DFT results

crystal, case, method, remark, result
an adlayer of atomic Rh on Rh(100), 1.16 nm² cell, r2SCAN+rVV10//rev-vdW-DF2, not checked against measurements; at best metastable in rev-vdW-DF2; lies above a mixture of thinner and denser layers in rev-vdW-DF2, "average formation energy per adsorbate with respect to solid Rh, 15.5 adsorbates/nm² 0.15 eV"
CH3O adsorbed on Co/Si-terminated CoSi2(110), 1.21 nm² cell, r2SCAN+rVV10//rev-vdW-DF2, not checked against measurements; the surface itself rearranges; at best metastable in rev-vdW-DF2; lies above a mixture of thinner and denser layers in rev-vdW-DF2, "average formation energy ΔE_form per adsorbed species at 11.5 adsorbates/nm², with gaseous CH4, H2O and H2 as references 0.74 eV"